Computed values

We ran r2SCAN+SOC on a neutral Rh vacancy in ZrRhAl5 (P4/mmm) (28-atom cell, from the pure elements) and found that its defect formation energy is 3.68 eV.
We ran r²SCAN on a neutral Al-on-Fe antisite (next to 8 Fe) in Fe3Al (Fm-3m) (32-atom cell, Al-rich) and found that its defect formation energy is -0.06 eV.
We ran MS-B86bl on a neutral He interstitial in YbCd2Sb2 (P-3m1) (30-atom cell, from the pure elements) (remark: doubtful: it includes the strain energy of another functional's geometry) and found that its defect formation energy is 0.58 eV.
We ran optPBE-vdW on a neutral lithium interstitial in HfBi2SrO6 (No. 146) (30-atom supercell, referenced to the pure elements) (remark: doubtful: it includes the strain energy of another functional's geometry) and found that its defect formation energy is 0.23 eV.
We ran r2SCAN+rVV10 on a neutral hydrogen interstitial in K4OBr2 (No. 139) (35-atom supercell, referenced to the pure elements) and found that its defect formation energy is 0.21 eV.
When a neutral H vacancy (site 1 of 2) in Cs5H4Br (C2/m) (30-atom cell, from the pure elements) is calculated with GGA-PBEsol, the defect formation energy is 0.77 eV.
We ran r²SCAN on neutral antisite phosphorus on the aluminum sublattice (next to 3 As and 1 P) in Al6PAs5 (No. 21) (48-atom supercell, referenced to the pure elements) and found that its defect formation energy is 3.25 eV.
When neutral antisite indium on the nickel sublattice in In2AuNi3 (No. 187) (36-atom supercell, referenced to the pure elements) is calculated with GGA-PBEsol, the defect formation energy is 0.55 eV.
When neutral antisite arsenic on the gallium sublattice (site 5 of 5) in Al3Ga5N6As2 (No. 156) (48-atom supercell, referenced to the pure elements) is calculated with GGA-PBEsol (remark: doubtful), the defect formation energy is 2.42 eV.
We ran HSE on a neutral argon interstitial in Cd5Rh2 (No. 55) (28-atom supercell, Rh-rich conditions) (remark: doubtful: it includes the strain energy of another functional's geometry) and found that its defect formation energy is 4.41 eV.
When a neutral Te vacancy (site 9 of 10) in MgCdZn8Te10 (P1) (40-atom cell, from the pure elements) is calculated with HSE (remark: doubtful: it includes the strain energy of another functional's geometry), the defect formation energy is 3.27 eV.
When a neutral selenium vacancy (site 6 of 7) in AlGa7TeSe7 (No. 156) (48-atom supercell, referenced to the pure elements) is calculated with rVV10, the defect formation energy is 2.69 eV.
We ran r²SCAN on a neutral scandium vacancy (next to 2 As and 4 Te) in Sc4AsTe4 (No. 12) (27-atom supercell, referenced to the pure elements) and found that its defect formation energy is 2.80 eV.
When the neutral palladium self-interstitial in PdPt4S8 (No. 166) (26-atom supercell, referenced to the pure elements) is calculated with r2SCAN-L (remark: doubtful: it includes the strain energy of another functional's geometry), the defect formation energy is 0.25 eV.
We ran SevenNet-0 (machine-learned potential) on neutral antisite rhodium on the tin sublattice (next to 5 Ca, 2 Pd, 1 Rh and 4 Sn) in Sn4PdRhCa2 (No. 38) (32-atom supercell, referenced to the pure elements) (remark: doubtful: it relaxed to a cell whose proportions differ from the given one's by over 8%) and found that its defect formation energy is 0.50 eV.
When a neutral scandium vacancy in In3Sc2YN6 (No. 123) (48-atom supercell, referenced to the pure elements) is calculated with SevenNet-0 (machine-learned potential), the defect formation energy is 4.73 eV.
We ran MS-PBEl on a neutral Al-on-Ni antisite (site 1 of 3) in CoNi3Cu2Al6 (Amm2) (24-atom cell, from the pure elements) (remark: doubtful: it includes the strain energy of another functional's geometry) and found that its defect formation energy is 1.94 eV.
We ran SG4 on a neutral Ru interstitial in La2RuSi (R3m) (28-atom cell, from the pure elements) (remark: doubtful: it includes the strain energy of another functional's geometry) and found that its defect formation energy is 0.40 eV.
We ran optB88-vdW on a neutral tin vacancy (site 2 of 2) in PtSn4S10 (No. 164) (45-atom supercell, referenced to the pure elements) (remark: doubtful: it includes the strain energy of another functional's geometry) and found that its defect formation energy is 2.62 eV.
When a neutral Si vacancy in LaAu6Si2 (P4/mmm) (36-atom cell, from the pure elements) is calculated with HSE (remark: doubtful: it includes the strain energy of another functional's geometry), the defect formation energy is 1.30 eV.
We ran r2SCAN+SOC on neutral antisite platinum on the magnesium sublattice (10-fold site) in Pt5YMg4 (No. 123) (40-atom supercell, referenced to the pure elements) (remark: doubtful: it includes the strain energy of another functional's geometry) and found that its defect formation energy is 1.34 eV.
We ran MACE-MPA-0 (machine-learned potential) on a neutral Sr interstitial in SrPt2Zn4 (P42/mnm) (28-atom cell, from the pure elements) and found that its defect formation energy is 3.23 eV.
When a neutral In-on-Sc antisite (site 2 of 2) in Sc3InAl2N6 (C2/m) (36-atom cell, from the pure elements) is calculated with r²SCAN, the defect formation energy is 4.85 eV.
We ran r²SCAN on a neutral H interstitial in TiHf5C5N (P2/m) (24-atom cell, from the pure elements) and found that its defect formation energy is 1.15 eV.
When a neutral ruthenium vacancy (next to 3 In and 6 La) in InRuLa (No. 157) (27-atom supercell, referenced to the pure elements) is calculated with r2SCAN+SOC, the defect formation energy is -0.24 eV.
When a neutral platinum vacancy in PtTi3Si4 (No. 6) (32-atom supercell, referenced to the pure elements) is calculated with vdW-DF2 (remark: doubtful: it includes the strain energy of another functional's geometry), the defect formation energy is 0.31 eV.
When a neutral Pt vacancy (site 3 of 4) in Pt4S2Se5Te (P3m1) (36-atom cell, from the pure elements) is calculated with r²SCAN (remark: doubtful: it includes the strain energy of another functional's geometry), the defect formation energy is 3.51 eV.
When a neutral sulfur vacancy (site 1 of 2) in Y8C3NS4 (No. 166) (32-atom supercell, referenced to the pure elements) is calculated with GGA-PBEsol, the defect formation energy is 4.72 eV.
When neutral antisite aluminum on the copper sublattice in Al2Cu2AgPt3 (No. 47) (32-atom supercell, referenced to the pure elements) is calculated with r²SCAN, the defect formation energy is -0.96 eV.
We ran GGA-PBEsol on a neutral O interstitial in BaNbAs (P4/nmm) (24-atom cell, from the pure elements) and found that its defect formation energy is -4.01 eV.
When a neutral niobium vacancy (next to 4 Nb and 4 Ta) in Nb8Ta3 (No. 12) (33-atom supercell, Ta-rich conditions) is calculated with PET-MAD-S 1.6 (machine-learned potential), the defect formation energy is 2.73 eV.
When a neutral iridium vacancy in Ga2IrHf5 (No. 69) (32-atom supercell, referenced to the pure elements) is calculated with r²SCAN, the defect formation energy is 4.25 eV.